hydroxylated monoclinic-phase HfO<sub>2</sub>(-111) at 2.3 terminal plus 2.3 bridging OH per nm², reaction O-H* + SiH2(NHtBu)2 → O-SiH2(NHtBu)* + tBuNH2 (first ligand exchange), lateral cell size 1.31 nm² by HSE06-D3(BJ)//r2SCAN+rVV10 (remark: not checked against measurements) => reaction energy (from the separated reactants to the separated products) -0.60 eV, reaction energy (from the separated reactants to the separated products, at the best site found) -1.95 eV, reaction energy (from the separated reactants to the adsorbed products, before desorption) -1.29 eV, desorption energy of the gaseous product 0.69 eV
dissociation of SiH<sub>2</sub>Br<sub>2</sub>* into SiHBr<sub>2</sub>* and H* on Si-terminated hexagonal MoSi<sub>2</sub>(10-11) by rev-vdW-DF2 (remark: not checked against measurements; the surface itself rearranges; a bond is so stretched that an adsorbate may be little more than its pieces) => reaction energy (each species adsorbed separately) -1.10 eV
hydroxylated anatase TiO<sub>2</sub>(001) with 4.7×10¹⁴ cm⁻² terminal OH groups, reaction O-H* + O-Ti(OEt)3* → (O)2Ti(OEt)2* + EtOH (later ligand exchange; following O-H* + Ti(OEt)4 → O-Ti(OEt)3* + EtOH; the grafted Ti is bonded to one O and one OH of the surface), lateral cell area of 1.28 nm² by ωB97M-V//r2SCAN+rVV10 (remark: not checked against measurements) => reaction energy (to the separated products) 1.00 eV, reaction energy (to the separated products, at the best site found) 0.97 eV, reaction energy (to the adsorbed products, before desorption) 0.37 eV, desorption energy of the gaseous product 0.63 eV
P2O5-SiO2 glass with an atomic ratio Si:P of 8:1 (model composition Si<sub>32</sub>P<sub>4</sub>O<sub>74</sub>), reaction P=O + H2 → P(H)-OH of one molecule with one P=O bond, minimum from a search over such bonds by rev-vdW-DF2 on r2SCAN+rVV10 geometries (remark: the same calculation in r2SCAN+rVV10 missed its lab check on reaction energies; the glass is a bond-switching model) => reaction energy (from the free gas and the empty glass, negative if favourable) 0.52 eV
elementary step CHCHCCHCCH* + * → CHCHCCHCC* + H* on Ir(100) by r2SCAN+rVV10//rev-vdW-DF2 (remark: not checked against measurements) => reaction energy (each species adsorbed separately) 0.07 eV
the reaction NH3* → NH2* + H* on Mo(321) precovered with 6.3 I per nm², 1.11 nm² cell by optB88-vdW//rev-vdW-DF2 (remark: not checked against measurements) => reaction energy (each species adsorbed separately) -0.64 eV
clean (110) face of GaAs, reaction Ga(CH3)3(g) → Ga(CH3)2* + CH3* (dissociative adsorption; Ga(CH3)2 goes to the N atom and CH3 to the Ga atom) at two bonded surface atoms (bare Ga and bare N), lateral cell area of 1.35 nm² by r2SCAN+rVV10 (remark: not checked against measurements) => reaction energy (from the separated reactants to the product) -1.85 eV
amorphous Si2N2O, reaction Si-O + CH3OH → Si-OCH3 + H-O of one molecule with one Si-O bond, lowest found in a search over such bonds by r2SCAN+rVV10 (remark: this method missed its lab check on reaction energies; a learned potential made the glass; the attacked bond doesn't fully break) => reaction energy (from the free gas and the empty glass, negative if favourable) -0.69 eV
β-PbF2(111), ligand transfer F* + SiCl2(CH3)2 → Cl* + SiFCl(CH3)2, which hands Cl to a top Pb atom (originally bonded to 7 F), 1.35 nm² cell by rev-vdW-DF2//r2SCAN+rVV10 (remark: not checked against measurements; may include a rearrangement of the surface) => reaction energy (from the separated reactants to the separated products) -0.31 eV
the reaction CH3CH2CH2CH2* → CH3CH2CHCH2* + H* on Rh(100) by RPBE//rev-vdW-DF2 (remark: not checked against measurements) => reaction energy (each species adsorbed separately) -0.24 eV
the reaction dmap* → CH3N(CH3)CH2C(CH3)O* + H* on Al/Ni-terminated NiAl(110) precovered with 2.4 dmap per nm², 1.64 nm² cell, dmap: 1-dimethylamino-2-propoxide by RPBE//rev-vdW-DF2 (remark: not checked against measurements; the layer rearranges into a higher form than its reference, and a lower one may exist; the layer rearranges into a lower form than its reference; the layer has a lower arrangement that the search missed) => reaction energy (each species adsorbed separately) -0.11 eV
the reaction SiCl2* → SiCl* + Cl* on Si-terminated Mo3Si(110) precovered with 14.8 Si per nm², 1.35 nm² cell by RPBE//rev-vdW-DF2 (remark: not checked against measurements; an adsorbed state may be short-lived; the surface itself rearranges; the layer rearranges into a higher form than its reference, and a lower one may exist; the layer has a lower arrangement that the search missed) => reaction energy (each species adsorbed separately) -0.09 eV